Al(C2H5)3 adsorbed on Al-terminated θ-CuAl2(001) precovered with 1.1 acac per nm², 1.83 nm² cell, acac: acetylacetonate by rev-vdW-DF2 (remark: the surface itself rearranges; it may split as it lands) → Bader net charge Q_ads -0.30 e, ΔΦ (after minus before adsorption) 0.01 eV, wavenumber of the stiffest harmonic adsorbate mode 2995 cm-1
isolated Rh adatom at an Ti-alloyed A-type step edge on Rh(111) (Ti in alternate edge sites) by r²SCAN+rVV10 (remark: this method missed its lab check on metal adatoms; the slab's magnetism may be an artefact; the added element's arrangement is assumed) → step-foot adsorption energy, E_ads = E(slab+atom) − E(slab) − E(atom) -5.664 eV
IGZO (P2/m), Al-vacancy pair (Al_Ga–Va_In), Ga and Zn ordered in rows, charge -3, on the In site with 6 O at 2.15 to 2.21 Å, atom: In with 6 O at 2.06 to 2.34 Å, 3.2 Å from the defect by r²SCAN ΔSCF (remark: such values missed their lab check, which had only other elements) → In 3d binding energy shift with respect to the corresponding site in the pristine bulk -1.22 eV, In 3d XPS chemical shift vs. the mean of all indium sites in the defect-free crystal -1.24 eV, initial-state component of the indium 3d XPS chemical shift, referenced to the same crystallographic site in the defect-free host -1.24 eV, core-hole screening component of the indium 3d XPS chemical shift vs. the same crystallographic site in the defect-free crystal 0.02 eV
Ti substituting for Si at the asymmetric 82° grain boundary (-1 3 -2)/(-1 0 1) in C54 TiSi2, lowest arrangement found, 4.97 antisite atoms per nm², with a the shortest axis and c the longest by LAK + Landauer transport (remark: the same calculation in r2SCAN missed its lab check on pure metals' clean boundaries; includes any change in the boundary's own structure; a lower structure may exist; without spin, though a magnetic state lies lower) → excess specific resistance relative to the clean boundary 0.29 fΩ m²